DFT results

Compound, Functional, Remark, Upper-limit log10 k (k in s⁻¹) at 300 °C with 100 Pa of N₂ as bath gas
gas-phase reaction Si2Cl6 → SiCl2SiCl3 + Cl, a collision-limit estimate on CCSD(T)//PBE0-D3(BJ) with Lindemann falloff, not checked against measurements, -22.4
gas-phase reaction cyclo[C(CHCH3)CHCHCHCH] → cyclo[C(CHCH2)CHCHCHCH] + H, a collision-limit estimate on CCSD(T)//PBE0-D3(BJ) with Lindemann falloff, not checked against measurements, -14.0